formula, system, functional, remark, result
gas-phase dissociation SnCl3(OSiMe3)⁻ → SnCl2(OSiMe3) + Cl⁻, -, ωB97M-V//ωB97X-D3(BJ), not checked against measurements, dissociation energy at 0 K 2.34 eV
hydrogenated amorphous silicon carbonitride (SiCN:H) with 39% H (modelled as Si36N22C28H54), "reaction Si-N + H2 → Si-H + H-N of one molecule with one Si-N bond, at one 1.77 Å bond picked for a low product, with the attacked Si bonded to 1 H, 1 N and 2 C, and the leaving N to 1 H and 2 Si at angles of 114° and 121° to the bond", PBE0-D3(BJ) on r2SCAN+rVV10 geometries, not checked against measurements; the glass is a bond-switching model, energy of the molecule beside the bond before it reacts (relative to the free gas and the empty glass) -0.12 eV
exit-channel complex of the gas-phase NbF₅ + SiHCl₃ → Nb(SiCl₃)F₄ + HF silylation, 2S+1 = 1, r2SCAN-D4//ωB97X-D3(BJ), not checked against measurements, enthalpy at 298 K relative to the separated reactants 124.7 kJ/mol
the aqueous cleavage of the In-O bond of In(OH)F(H2O)-OIn(OH)2(H2O) (a cluster model of In2O3) by HF2⁻, "3 further explicit waters, etchant at 1 mol/L, a path on which the metal first binds the new group", LC-ωPBE-D3(BJ)/SMD//B3LYP-D4, "this method missed its lab check; rough, as its top isn't a saddle; the metal has fewer neighbors than in many solids, so may react far more easily than its film; the metal may hold too few waters; ωB97M-V's barriers on metals are below measured ones; forms with a further bridge, which can be much lower, were left out", "Gibbs energy barrier at 25 °C (largest rise from the reactants or any minimum reached first) 41.9 kJ/mol; log10 of the Eyring rate per bond in s⁻¹ (25 °C, 1 mol/L of etchant) 5.5"